First-principles data

diamond cubic elemental silicon, Al–vacancy pair (Al_Si–V_Si), defect charge of +1; r²SCAN (remark: such values missed their lab check; HSE06 may give another structure; one k-point can split like atoms by about 0.3 eV; the frozen core may make Si's shifts 10 to 20% too large); initial-state Si 2p binding-energy shift from the perfect crystal (mean over 3 atoms 2.8 Å from the defect's centre, the 4th highest in value of 4 sorts there): 0.38 eV; Si 2p EB(defective) − EB(pristine), initial state only, single atom, 3rd highest value of 4 kinds of site at 2.8 Å from the defect centre: 0.43 eV; initial-state Si 2p core-level shift (ΔBE) from pristine bulk for one atom in the shell 2.8 Å from the defect center, ranked 2nd of the shell's 4 site classes by decreasing value: 0.50 eV; initial-state ΔEB(Si 2p), defective minus perfect crystal, for a single atom 2.8 Å from the defect centre (highest signed value of 4 site types there): 0.57 eV; initial-state Si 2p BE shift vs. the perfect crystal (avg. of 3 atoms, 4.0 Å from defect center): 0.15 eV; initial-state Si 2p BE shift vs. the perfect crystal (avg. of 6 atoms, 4.7 Å from defect center): 0.28 eV
alpha-quartz silicon(IV) oxide, C–H defect pair (C_O–Hᵢ), defect charge of +1; r²SCAN (remark: such values missed their lab check; the frozen core may make Si's shifts 10 to 20% too large); initial-state Si 2p core-level binding energy shift relative to the pristine crystal for an atom 2.1 Å from the defect center: 1.08 eV; initial-state Si 2p core-level binding energy shift relative to the pristine crystal for an atom 2.2 Å from the defect center: 1.01 eV; initial-state Si 2p core-level binding energy shift relative to the pristine crystal for an atom 3.1 Å from the defect center: 0.87 eV; initial-state Si 2p core-level binding energy shift relative to the pristine crystal for an atom 3.4 Å from the defect center: 0.78 eV
4H-carborundum, N–F defect pair (N_C–Fᵢ), 4H phase, q = 0, C lattice site with 4 C–Si distances of 1.89 Å; r²SCAN (remark: such values missed their lab check; the frozen core may make Si's shifts 10 to 20% too large); initial-state Si 2p BE shift vs. the perfect crystal (avg. of 2 atoms, 1.6 Å from defect center): 0.92 eV; initial-state Si 2p BE shift vs. the perfect crystal (avg. of 2 atoms, 2.6 Å from defect center): 0.49 eV; initial-state Si 2p core-level binding energy shift relative to the pristine crystal for an atom 2.7 Å from the defect center: 0.09 eV; initial-state Si 2p core-level binding energy shift relative to the pristine crystal for an atom 2.8 Å from the defect center: 0.15 eV; initial-state Si 2p BE shift vs. the perfect crystal (avg. of 2 atoms, 3.6 Å from defect center): 0.02 eV; initial-state Si 2p BE shift vs. the perfect crystal (avg. of 2 atoms, 4.1 Å from defect center): -0.23 eV